Simulation summary

crystal & symmetry & system & functional & remark & result \\
\hline
CuAu-I ordered In$_{0.5}$Ga$_{0.5}$As & - & Pt replacing Ga, alloy with ordered site occupancies, energetically preferred defect structure taken separately for each charge & HSE06 & the spin is unsure; not checked against measurements & P$_{min}$ (q = +1, E$_F$ at VBM), lowest principal value of the elastic dipole tensor P$_{ij}$ (P > 0 for expansion) -6.1 eV; intermediate principal component of the defect elastic dipole in charge state +1, Fermi energy at the valence-band maximum, positive for a defect that expands the host -4.5 eV; maximum principal elastic dipole, charge +1, E$_F$ − E$_{VBM}$ = 0 (positive for expansion) 7.7 eV \\
elemental silicon-I & - & substitutional Ga dopant adjacent to a substitutional Bi dopant, most favourable atomic arrangement for each defect charge & r2SCAN & - & lowest eigenvalue of the elastic dipole tensor in charge state 0 (positive for lattice expansion) 10.6 eV; intermediate principal elastic dipole component, charge 0 (sign convention: positive = expansive) 10.9 eV; largest principal value of the elastic dipole tensor in charge state 0 (positive for lattice expansion) 10.9 eV \\
zinc-blende InP & F-43m & Ir on In's site, in its lowest form at each charge & DD-r2SCAN & the spin is unsure & lowest eigenvalue of the elastic dipole tensor in charge state 0 (positive for lattice expansion) -10.5 eV; intermediate principal elastic dipole component, charge 0 (sign convention: positive = expansive) -5.5 eV; largest principal value of the elastic dipole tensor in charge state 0 (positive for lattice expansion) -5.5 eV \\
4H-carborundum & - & vanadium replacing Si adjacent to Mg replacing Si, most favourable atomic arrangement for each defect charge & DD-r2SCAN & not checked against measurements & lowest eigenvalue of the elastic dipole tensor in charge state 0 (positive for lattice expansion) 9.6 eV; intermediate principal elastic dipole component, charge 0 (sign convention: positive = expansive) 13.3 eV; largest principal value of the elastic dipole tensor in charge state 0 (positive for lattice expansion) 18.7 eV \\
germanium-I & - & substitutional As dopant adjacent to a substitutional Al dopant, most favourable atomic arrangement for each defect charge & DD-r2SCAN & - & lowest eigenvalue of the elastic dipole tensor in charge state 0 (positive for lattice expansion) 0.9 eV; intermediate principal elastic dipole component, charge 0 (sign convention: positive = expansive) 1.5 eV; largest principal value of the elastic dipole tensor in charge state 0 (positive for lattice expansion) 1.5 eV \\
quartz (silicon(IV) oxide) & #154 & Mg replacing Si adjacent to As replacing Si, most favourable atomic arrangement for each defect charge & HSE06 & not checked against measurements & P$_{min}$ (q = -1, E$_F$ at VBM), lowest principal value of the elastic dipole tensor P$_{ij}$ (P > 0 for expansion) -1.3 eV; intermediate principal component of the defect elastic dipole in charge state -1, Fermi energy at the valence-band maximum, positive for a defect that expands the host 1.4 eV; maximum principal elastic dipole, charge -1, E$_F$ − E$_{VBM}$ = 0 (positive for expansion) 7.4 eV \\
zircon-type hafnium(IV) silicate & - & O vacancy adjacent to Al replacing Si, most favourable atomic arrangement for each defect charge & DD-r2SCAN & the supercell may bias an open shell's anisotropy; not checked against measurements & lowest eigenvalue of the elastic dipole tensor in charge state 0 (positive for lattice expansion) -0.2 eV; intermediate principal elastic dipole component, charge 0 (sign convention: positive = expansive) 0.9 eV; largest principal value of the elastic dipole tensor in charge state 0 (positive for lattice expansion) 7.7 eV \\
β-Si3N4 & P63/m & C on Si's site next to Ge on Si's site, in its lowest form at each charge & DD-r2SCAN & not checked against measurements & lowest eigenvalue of the elastic dipole tensor in charge state 0 (positive for lattice expansion) -12.9 eV; intermediate principal elastic dipole component, charge 0 (sign convention: positive = expansive) -12.5 eV; largest principal value of the elastic dipole tensor in charge state 0 (positive for lattice expansion) -10.6 eV \\
theta-aluminum(III) oxide & #12 & Ga interstitial, in the most stable geometry along its diffusion pathway & HSE06 & a rival form or path lies close; not checked against measurements & P$_{min}$ (q = +3, E$_F$ at VBM), lowest principal value of the elastic dipole tensor P$_{ij}$ (P > 0 for expansion) 9.8 eV; intermediate principal component of the defect elastic dipole in charge state +3, Fermi energy at the valence-band maximum, positive for a defect that expands the host 22.4 eV; maximum principal elastic dipole, charge +3, E$_F$ − E$_{VBM}$ = 0 (positive for expansion) 24.3 eV \\
monoclinic HfO2 & P21/c & Ba on Hf's site next to a vacancy of O, in its lowest form at each charge & DD-r2SCAN & not checked against measurements & P$_{min}$ (q = -2, E$_F$ at VBM), lowest principal value of the elastic dipole tensor P$_{ij}$ (P > 0 for expansion) 9.8 eV; intermediate principal component of the defect elastic dipole in charge state -2, Fermi energy at the valence-band maximum, positive for a defect that expands the host 21.2 eV; maximum principal elastic dipole, charge -2, E$_F$ − E$_{VBM}$ = 0 (positive for expansion) 30.6 eV \\
cubic Y2O3 & Ia-3 & Ca on Y's site next to Hf on Y's site, in its lowest form at each charge & HSEsol & the supercell may bias an open shell's anisotropy; not checked against measurements & P$_{min}$ (q = +1, E$_F$ at VBM), lowest principal value of the elastic dipole tensor P$_{ij}$ (P > 0 for expansion) -6.9 eV; intermediate principal component of the defect elastic dipole in charge state +1, Fermi energy at the valence-band maximum, positive for a defect that expands the host -3.9 eV; maximum principal elastic dipole, charge +1, E$_F$ − E$_{VBM}$ = 0 (positive for expansion) -2.7 eV \\
bixbyite In2O3 & Ia-3 & Zn on In's site next to a vacancy of O, in its lowest form at each charge & r2SCAN & not checked against measurements & P$_{min}$ (q = +1, E$_F$ at VBM), lowest principal value of the elastic dipole tensor P$_{ij}$ (P > 0 for expansion) -5.1 eV; intermediate principal component of the defect elastic dipole in charge state +1, Fermi energy at the valence-band maximum, positive for a defect that expands the host -1.5 eV; maximum principal elastic dipole, charge +1, E$_F$ − E$_{VBM}$ = 0 (positive for expansion) 0.4 eV \\